Calculated properties

At the HSE06 hybrid DFT level, trigonal Au2ScYGe2 [No. 156] (+1.6% (0001) biaxial strain) shows a strain energy of 7.734 meV atom⁻¹ and a half-trace of the in-plane stress tensor (compression negative) of 3.860 GPa. At the HSE06 hybrid DFT level, tetragonal AlCuO2 [No. 122] shows a ΔHf of -2.04 eV/atom. According to rVV10, LuScO2BrCl [Pmm2] has a cell volume per atom of 20.7 Å^3/atom. According to mBEEF, CsRbThBaS4 [P2/m] has a ΔHf of -2.02 eV/atom.